DFT results

RhPdCuAl [F-43m], neutral Cu antisite on the Rh site (Cu_Rh), 32-atom supercell, referenced to the pure elements by GGA-PBEsol -> formation energy 0.75 eV
SrPdP [P-6m2] by DFT-LDA (remark: doubtful: it includes the strain energy of another functional's geometry) -> formation energy -1.05 eV/atom
Zn2SSe [Cm] by HISS -> calculated widest gap near the Fermi level 3.019 eV, calculated gap between filled and empty levels 3.019 eV
Ba6Au3AsP2 [Immm] by AM05 (remark: doubtful: it includes the strain energy of another functional's geometry) -> formation energy -0.96 eV/atom
W2TiMoTe8 [Pmm2], Bi substituting for Ti, 1 in 4 by r²SCAN (remark: doubtful: it includes the strain energy of another functional's geometry) -> substitution energy 3.53 eV
InGa2P3 [C2], neutral Ga vacancy (site 1 of 2), 36-atom cell by HSE (remark: doubtful: the run may have ended in a false, metastable or unconverged electronic or spin state) -> calculated widest gap near the Fermi level 1.895 eV, calculated gap between filled and empty levels 0.000 eV
(1 0 0)-oriented BaSrZnP2 surface [Cmc21], 4.2 Å thin film by r²SCAN -> electron affinity 1.20 eV
Co9Se8 [I4/mmm], neutral Co vacancy (7-fold site), 34-atom cell by GGA-PBEsol -> density of states within about 0.4 eV of the Fermi level 0.551 states/eV per atom
Nb4AlC3 [P63/mmc] by BLYP -> density of states within about 0.4 eV of the Fermi level 0.318 states/eV per atom
HfWSi [Pnma], Cr substituting for W, 1 in 8 by HSE -> density of states within about 0.4 eV of the Fermi level 0.307 states/eV per atom
Hf2Nb3C2N3 [C2/m] by HSE -> density of states within about 0.2 eV of the Fermi level 0.287 states/eV per atom
SrMg2Pt [R3m], (11-20) surface, 6.9 Å film by r²SCAN -> mean distance to the nearest neighbour 2.783 Å, distance between the film's outermost nuclei 5.808 Å, shortest distance between two atoms 2.604 Å
NbNiSi2 [P4/nmm] by r²SCAN (remark: doubtful) -> volume 13.7 Å³/atom
(1 0 0)-oriented Rb2KTcO4 surface [I-4], 15.8 Å thin film by GGA-PBEsol -> surface energy 0.29 J/m2
Sr3MgIn2, (110) thin film, approx. thickness 9 Å, Sn instead of the outermost In by GGA-PBEsol -> mean distance to the nearest neighbour 3.417 Å, height between the outermost atoms 5.855 Å, distance from a replaced site to the nearest atom of the rest of the film 3.362 Å
MgCdZnS3 [Cm], neutral S vacancy (V_S) (next to 2 Cd, 1 Mg and 1 Zn), 36-atom supercell, referenced to the pure elements by HSE (remark: doubtful: it includes the strain energy of another functional's geometry) -> formation energy 3.16 eV
Ag2CuSbTe4 [I-42m] by r²SCAN -> density of states within about 0.2 eV of the Fermi level 0.352 states/eV per atom
Ra2CaSeO6 [Fm-3m] by HLE17 (remark: doubtful) -> calculated widest gap near the Fermi level 2.728 eV
WPd5Pt3 [Imm2] by mBEEF -> density of states within about 0.4 eV of the Fermi level 0.821 states/eV per atom
In7P6Sb [P1], substitutional Te impurity at the P site (Te_P) (site 4 of 6), on 1 of 12 sublattice sites by r²SCAN -> lattice constant a 4.305 Å, lattice constant b 7.406 Å, lattice constant c 12.87 Å, mean distance from the doped site to its 4 nearest neighbours 2.892 Å, change in volume per atom 3.622 %
(1 1 0)-oriented CrB-type HfAl surface, 12.3 Å thin film by PET-OMat-S (machine-learned potential) -> surface energy 1.94 J/m2
(0 0 1)-oriented MgCu4P2 surface [P42/mnm], 7.4 Å thin film by GGA-PBEsol -> density of states within about 0.2 eV of the Fermi level 0.360 states/eV per atom
BaSrMg4 [F-43m], neutral native Sr interstitial (Sr_i), 24 atoms per supercell by r²SCAN -> density of states within about 0.4 eV of the Fermi level 0.725 states/eV per atom
In2Ga2N3As [R3m] by r²SCAN -> density of states within about 0.2 eV of the Fermi level 0.063 states/eV per atom
SiO2 [P1], substitutional C impurity at the O site (C_O) (site 3 of 8), on 1 of 32 sublattice sites by HSE -> calculated gap between filled and empty levels 4.091 eV, net spin moment of the cell 2 μB, largest spin moment on one atom 1.032 μB
(1 1 0)-oriented Pd4CuAl3 surface [P4/mmm], 4.3 Å thin film by r2SCAN+SOC (remark: doubtful: it includes the strain energy of another functional's geometry) -> surface energy 1.44 J/m2
CoPt2Pd [P4/mmm] by EAM (force field) -> lowest optical phonon at the zone centre (negative if imaginary) 77.98 cm⁻¹
Ca5Bi2O2 [P4/mmm] by r²SCAN -> density 4.957 g/cm³, mean distance to the nearest neighbour 2.563 Å, lattice constant a 4.785 Å, lattice constant c 9.515 Å, mean distance from Ca to its 2 nearest neighbours 2.390 Å
ZrTa2N4 [Cmcm], neutral Ta-on-Zr antisite, 42-atom cell by r2SCAN+SOC -> density of states within about 0.4 eV of the Fermi level 0.297 states/eV per atom
Nb3Si2 [P4/mbm], substitutional Sn impurity at the Nb site (Sn_Nb) (4-fold site), on 1 of 18 sublattice sites by TPSS (remark: doubtful: it includes the strain energy of another functional's geometry) -> substitution energy 1.79 eV
Sr12AgPt3 [R-3] by MACE-MPA-0 (machine-learned potential) -> shear modulus (Hill average) 10.01 GPa, Young's modulus (Hill average) 25.25 GPa, highest zone-centre vibration of the computed cell 136.2 cm⁻¹, energy of mixing from Sr3Pt and Sr3Ag in the R-3c structure -3.968 meV/atom, Poisson's ratio (Hill average) 0.261, longitudinal speed of sound in a polycrystal 2.741 km/s
LaPtSn2 [P21/m], substitutional Zr impurity at the La site (Zr_La) (15-fold site), on 1 of 8 sublattice sites by r2SCAN+SOC -> density of states within about 0.4 eV of the Fermi level 0.351 states/eV per atom